| Compound | Space group | System | Method | Remark | Result |
|---|---|---|---|---|---|
| RhTa | P21/m | substitutional W impurity at the Ta site, 1 in 16 | HSE06 hybrid DFT | - | DOS within ~0.4 eV of E_F 0.511 states/eV per atom |
| VScLaAsO8 | I-4m2 | - | DFT-LDA | - | average electron effective mass 1.78 m0 |
| Zr3O | R-3c | substitutional Nb impurity at the Zr site, 1 in 24 | PET-OMAD-S (machine-learned potential) | - | substitution energy 0.8 eV |
| CdK2Cs2P2 | R-3m | - | HSE06 hybrid DFT | - | B_0 15 GPa |
| HfTa4Nb2C7 | C2/m | - | HSE06 hybrid DFT | - | DOS within ~0.4 eV of E_F 0.253 states/eV per atom |
| ZnAg4 | C2/m | substitutional Cu impurity at the Ag site (next to 8 Ag and 4 Zn), 1 in 28 | r2SCAN meta-GGA | - | DOS within ~0.4 eV of E_F 0.252 states/eV per atom |
| Ga5Al7 | C2/m | neutral Ga vacancy (next to 8 Al and 4 Ga), 36-atom cell, Al-rich | PET-OMAD-S (machine-learned potential) | - | ΔE_f 0.5 eV |
| MnMg3O4 | I4/mmm | (100) surface plane, 8.5 Å film | HSE12 | not the ground state; doubtful: this k-mesh is coarse for a metal | EA 1.4 eV |
| InIrO4 | P21/c | - | HSE06 hybrid DFT | - | DOS within ~0.4 eV of E_F 0.124 states/eV per atom |
| Ni2VGe | - | (010) thin film, about 8 Å thick (on the ordered crystal's own axes), with Pd for the outermost Ni | GGA-PBEsol | - | DOS within ~0.2 eV of E_F 0.764 states/eV per atom |
| CdGePAs | Cc | substitutional Se impurity at the P site, 1 in 8 | AM05 | doubtful: it includes the strain energy of another functional's geometry | substitution energy 0.1 eV |
| LaRh2B2N | I4/mmm | O substituting for N, 1 in 5 | GGA-PBEsol | - | DOS within ~0.4 eV of E_F 0.191 states/eV per atom |